Simulation summary

Task: estimate the r²SCAN shifted to the HSE06 gap result for AgTiMoO6 (space group P1).
Answer: lowest photon energy with direct absorption coefficient α_dir ≥ 10 μm⁻¹ 1.88 eV and ideal solar cell efficiency for a 0.5 μm thick absorber with direct absorption only 23.7 %

Task: estimate the r²SCAN shifted to the HSE06 gap result for PdZnRb2F6 (space group Fm-3m, #225).
Answer: lowest photon energy with direct absorption coefficient α_dir ≥ 10 μm⁻¹ 4.05 eV, α at 589 nm (direct transitions only) 0.00 per μm and ideal solar cell efficiency for a 0.5 μm thick absorber with direct absorption only 0.5 %

Q: What does r²SCAN+rVV10 shifted to the HSE06 gap give for Hg3Te2Cl2 (space group I2_13, #199)?
A: The lowest photon energy with direct absorption coefficient α_dir ≥ 10 μm⁻¹ is 3.19 eV, the α at 589 nm (direct transitions only) is 0.00 per μm and the ideal solar cell efficiency for a 0.5 μm thick absorber with direct absorption only is 5.2 %.

Task: estimate the r²SCAN shifted to the HSE06 gap result for fluorite cadmium fluoride.
Answer: lowest photon energy with direct absorption coefficient α_dir ≥ 10 μm⁻¹ 6.46 eV, α at 589 nm (direct transitions only) 0.00 per μm and ideal solar cell efficiency for a 0.5 μm thick absorber with direct absorption only 0.0 %